Calculated properties

At the PBEsol+D3 level, MgCdSi2As4 (I-4) shows a hole mass (harmonic mean over directions) of 0.211 m_e, a shear modulus (Hill average) of 29.40 GPa, a Young's modulus (Hill average) of 77.50 GPa, an elastic constant C11 of 106.2 GPa and an elastic constant C12 of 52.67 GPa.

At the optB88-vdW level, Rb2CaMgSb2 (P-4m2) shows a hole mass (harmonic mean over directions) of 0.832 m_e, a shear modulus (Hill average) of 10.75 GPa, a Young's modulus (Hill average) of 27.73 GPa, an elastic constant C11 of 44.13 GPa and an elastic constant C12 of 11.05 GPa.